Calculated properties

Compound	Symmetry	System	Functional	Remark	Result	measured
chalcopyrite MgGeP$_{2}$	-	-	HSE	-	theoretical smallest direct gap 2.07 eV	MgGeP2 (sphalerite, F-43m): band gap 2.0 eV
Y4Ge3	I-43d	-	GGA-PBEsol	-	calculated density 5.71 g/cm³; energy relative to competing phases -10 meV atom⁻¹; D(E$_{F}$) 0.09 per eV per atom	-
Ga$_{2}$BiAs	I$\bar{4}$2d	-	r2SCAN+rVV10	without scattering by electrons	phononic thermal conductivity κ$_{ph}$ parallel to the crystallographic a axis at 300 K from the BTE at the r2SCAN level 11.40 W/mK; phonon thermal conductivity along b at 300 K from r²SCAN Boltzmann transport calculations 11.40 W/mK; κ$_{ph}$ ∥ c (300 K, BTE, r2SCAN) 10.40 W/mK; average LTC at 300 K excluding isotope scattering, from r2SCAN Boltzmann transport calculations 11.12 W/mK; lattice thermal conductivity along the most conductive direction at 300 K (BTE, r2SCAN) 11.40 W/mK	-
Tl$_{2}$Cu$_{2}$SnTe$_{4}$	Fmm2	-	HSE	-	heat of formation -0.28 eV atom⁻¹	-
ZnInGaTe4	I-4	gap: own, wavelength: 589, thickness: 500	r²SCAN	-	theoretical absorption onset relative to the band gap 0.05 eV; theoretical Kane parameter E$_{p}$ for the transition across the lowest direct bandgap 5.52 eV; real part of the complex refractive index at 589 nm 3.39; optical birefringence at 589 nm 0.054	-
TaW$_{7}$ (112) surface	P4/mmm	-	r2SCAN+rVV10	-	surface energy 3.86 J m-2	-
TeSe$_{5}$	C2	-	r²SCAN	-	mean atomic volume 30.2 Å3/atom	-
Ni$_{4}$O(PO$_{4}$)$_{2}$	P2$_{1}$/c	-	Boltzmann equation in r2SCAN+U	-	coherence fraction κ$_{C}$/κ$_{L}$ at 300 K (r2SCAN+U, BTE) 17.39 %; average frequency-normalised phonon broadening at 300 K from r2SCAN+U Boltzmann transport calculations 2.17 %	-
Sr3B2N4	Pm-3m	-	r2SCAN+rVV10	-	calculated density 3.85 g/cm³; energy relative to competing phases 9 meV atom⁻¹; atomisation energy per atom 5.50 eV atom⁻¹	Sr3B2N4 (α, cubic, Im-3m): density 3.8 g/cm³ (calculated from X-ray cell)
NaNdO$_{2}$	I4$_{1}$/amd	temperature: 300, carriers: electrons, doping: 19	r²SCAN	-	electron drift mobility along the second-best axis at T = 300 K from AMSET 52 cm² V⁻¹ s⁻¹; fraction of electron scattering due to polar phonons in the pure crystal at 300 K 96 %; polar optical phonon scattering rate of electrons in the pure crystal at 300 K 67.9 per ps; μ$_{n}$ from AMSET at 300 K and 10¹⁹ electrons/cm³ 76 cm² V⁻¹ s⁻¹; σ (AMSET, n$_{e}$ = 10¹⁹ cm⁻³, T = 300 K) 122 S/cm; AMSET power factor at 300 K and optimal electron doping along the most favourable axis 3.5 μW/(cm K²)	-
orthorhombic LiInS$_{2}$	-	-	AMSET without the carriers' screening of phonons (r2SCAN's bands fitted to HSE06's, with spin-orbit coupling)	-	n-type carrier mobility at 600 K computed with AMSET 28 cm² V⁻¹ s⁻¹; maximum n-type power factor at 600 K (AMSET) 2.7 μW/(cm K²); Seebeck coefficient calculated with AMSET at 600 K and an electron concentration of 10¹⁹ cm⁻³ -244 uV/K; maximum n-type thermoelectric figure of merit at 600 K for an assumed κ$_{L}$ 0.14; electron drift mobility along the second-best axis at T = 600 K from AMSET 28 cm² V⁻¹ s⁻¹; polar optical phonon scattering rate of electrons in the pure crystal at 600 K 165.7 per ps	-
chalcopyrite AgInS$_{2}$	I$\bar{4}$2d	-	G0W0@r2SCAN, with spin-orbit coupling where it matters, averaged at 300 K, over all directions	-	G₀W₀ mean hole effective mass m$_{h}$* 0.72 m₀	-
Ta$_{5}$W$_{3}$ (112) surface	P4/mmm	-	r2SCAN+rVV10	-	work function Φ 4.27 eV	-
normal spinel MgAl$_{2}$O$_{4}$	-	temperature: 300	GGA-PBEsol	-	phonon thermal conductivity κ$_{ph}$ in the best heat-conducting direction at 300 K (Boltzmann transport, PBEsol functional) 33.19 W/mK; average lattice thermal conductivity of the isotopically pure crystal at 300 K (BTE, PBEsol) 33.65 W/mK; PBEsol-BTE ratio of four-phonon to total scattering for heat-transporting modes at T = 300 K 2.8 %; Λ$_{50}$ (PBEsol phonon BTE, 300 K) 84.6 nm; PBEsol lattice thermal conductivity κ$_{a}$ at T = 300 K from the Peierls–Boltzmann equation 33.19 W/mK; b-axis lattice thermal conductivity κ$_{lat}$ at 300 K (PBEsol, phonon BTE) 33.19 W/mK	thermal conductivity 15.1 W/(m K) (spinel, ceramic)
CdSiN$_{2}$	I$\bar{4}$2d	-	r2SCAN with the gap of HSE06, with independent particles	-	extinction coefficient κ of the film at a wavelength of 193 nm 1.07; 193 nm refractive index (RI) of the film 2.67	-
CaBe$_{2}$Se$_{3}$ (22$\bar{1}$) surface	Cc	-	r²SCAN	-	surface energy 0.44 J m-2	-
ScNiCu	Cmcm	-	r²SCAN	-	B$_{0}$ 126 GPa	-
corundum-type In2O3	R-3c	-	r²SCAN	-	lattice thermal conductivity along the most conductive direction at 300 K (BTE, r2SCAN) 16.05 W/mK	-
PbTi$_{2}$O$_{6}$	P$\bar{3}$1m	-	HSE	-	theoretical band gap 2.42 eV	-
layered hexagonal MgMoN$_{2}$	-	-	r2SCAN+rVV10	-	net spin moment 0.00 Bohr magnetons per atom	-
Ba$_{3}$Yb$_{2}$O$_{5}$Te	P4/mmm	-	r²SCAN	the magnetic order is undecided	maximum local magnetic moment 0.91 Bohr magnetons; μ_0M_s 0.00 T; energy of the lowest non-ferromagnetic order relative to the ferromagnetic state 0.0 meV per magnetic atom	-
Al$_{5}$As$_{3}$Se$_{3}$ (001) surface	Cm	-	r²SCAN	may be polar	surface energy 0.71 J m-2	-
Ca$_{3}$Au$_{2}$Zn$_{2}$P$_{4}$	P$\bar{3}$m1	-	r²SCAN	-	B$_{0}$ 76 GPa	-
Na$_{5}$Sn$_{2}$	R$\bar{3}$m	-	rev-vdW-DF2	-	theoretical band gap 0.00 eV	-